Simulation summary

r2SCAN with spin–orbit coupling predicts that Na3Sc(PO4)2 (space group C2/m) has a valence-band spin splitting of 0.00 meV, a spin-splitting coefficient αVB of 0.00 eV Å, a conduction-band spin splitting Δc of 0.00 meV and a conduction-band spin-splitting constant α of 0.00 eV Å.
r2SCAN with spin–orbit coupling predicts that C11H17ClO2 (space group P-1) has a valence-band spin splitting of 0.00 meV, a spin-splitting coefficient αVB of 0.00 eV Å, a conduction-band spin splitting Δc of 0.00 meV and a conduction-band spin-splitting constant α of 0.00 eV Å.
r2SCAN with spin–orbit coupling gives C13H15NOS2 (space group P21) a valence-band spin splitting of 3 meV and a conduction-band spin splitting Δc of 0.00 meV.
r2SCAN with spin–orbit coupling predicts that Li2YAsO (space group P4/mmm) has a valence-band spin splitting of 0.00 meV, a spin-splitting coefficient αVB of 0.00 eV Å, a conduction-band spin splitting Δc of 0.00 meV and a conduction-band spin-splitting constant α of 0.00 eV Å.
r2SCAN with spin–orbit coupling predicts that C8H6MoO3 (space group P21/c) has a valence-band spin splitting of 0.00 meV, a spin-splitting coefficient αVB of 0.00 eV Å, a conduction-band spin splitting Δc of 0.00 meV and a conduction-band spin-splitting constant α of 0.00 eV Å.
r2SCAN with spin–orbit coupling predicts that C2H4N8O2Zn (space group C2/c) has a valence-band spin splitting of 0.00 meV, a spin-splitting coefficient αVB of 0.00 eV Å, a conduction-band spin splitting Δc of 0.00 meV and a conduction-band spin-splitting constant α of 0.00 eV Å.
r2SCAN with spin–orbit coupling gives C8H16Cl5NbO2 (space group P-1) a valence-band spin splitting of 0.00 meV, a spin-splitting coefficient αVB of 0.00 eV Å, a conduction-band spin splitting Δc of 0.00 meV and a conduction-band spin-splitting constant α of 0.00 eV Å.
r2SCAN with spin–orbit coupling predicts that SrTe2 (space group C2/c) has a valence-band spin splitting of 0.00 meV, a spin-splitting coefficient αVB of 0.00 eV Å, a conduction-band spin splitting Δc of 0.00 meV and a conduction-band spin-splitting constant α of 0.00 eV Å.
r2SCAN with spin–orbit coupling predicts that CaCu2O2 (space group I4_1/amd) has a valence-band spin splitting of 0.00 meV, a spin-splitting coefficient αVB of 0.00 eV Å, a conduction-band spin splitting Δc of 0.00 meV and a conduction-band spin-splitting constant α of 0.00 eV Å.
r2SCAN with spin–orbit coupling gives BrClNbS2 (space group P-1) a valence-band spin splitting of 0.00 meV, a spin-splitting coefficient αVB of 0.00 eV Å, a conduction-band spin splitting Δc of 0.00 meV and a conduction-band spin-splitting constant α of 0.00 eV Å.
r2SCAN with spin–orbit coupling predicts that Ba2PbS4Sr (space group Imma) has a valence-band spin splitting of 0.00 meV, a spin-splitting coefficient αVB of 0.00 eV Å, a conduction-band spin splitting Δc of 0.00 meV and a conduction-band spin-splitting constant α of 0.00 eV Å.
r2SCAN with spin–orbit coupling predicts that C13H15NO4 (space group P-1) has a valence-band spin splitting of 0.00 meV, a spin-splitting coefficient αVB of 0.00 eV Å, a conduction-band spin splitting Δc of 0.00 meV and a conduction-band spin-splitting constant α of 0.00 eV Å.
r2SCAN with spin–orbit coupling predicts that AlAsSSi (space group P3m1) has a valence-band spin splitting of 0.00 meV, a conduction-band spin splitting Δc of 0.00 meV and a conduction-band spin-splitting constant α of 0.05 eV Å.
r2SCAN with spin–orbit coupling gives C38H32Cl4Si2 (space group P-1) a valence-band spin splitting of 0.00 meV, a spin-splitting coefficient αVB of 0.00 eV Å, a conduction-band spin splitting Δc of 0.00 meV and a conduction-band spin-splitting constant α of 0.00 eV Å.
r2SCAN with spin–orbit coupling predicts that BaOSeZn (space group Cmcm) has a valence-band spin splitting of 0.00 meV, a spin-splitting coefficient αVB of 0.00 eV Å, a conduction-band spin splitting Δc of 0.00 meV and a conduction-band spin-splitting constant α of 0.00 eV Å.
r2SCAN with spin–orbit coupling predicts that HfTiO4 (space group Cmmm) has a valence-band spin splitting of 0.00 meV, a spin-splitting coefficient αVB of 0.00 eV Å, a conduction-band spin splitting Δc of 0.00 meV and a conduction-band spin-splitting constant α of 0.00 eV Å.